DFT results

compound	space group	method	remark	net spin moment [μB/atom]
Y2Mg2RhIr4Zn3	Pm	r2SCAN	-	0.00
Rh3F4	R-3	r2SCAN	the magnetic order is undecided	0.14
YCu2Si	I4/mmm	r2SCAN	-	0.00
BiRhRuO6	P21/m	r2SCAN+rVV10	-	0.00
Zn4As2Se	C2	r2SCAN+rVV10	-	0.00
Sn2SiO4	P42/mbc	r2SCAN+rVV10	-	0.00
ZrF4	Cmcm	r2SCAN+rVV10	-	0.00
LiBeAs	P4/nmm	r2SCAN	-	0.00
LaHfSbO6	P312	r2SCAN+rVV10	-	0.00
RbN	C2/m	r2SCAN+rVV10	-	0.00
NiIrTaTe2	Pnma	r2SCAN+rVV10	-	0.00
ScSiBi4	P4/nmm	r2SCAN+rVV10	-	0.00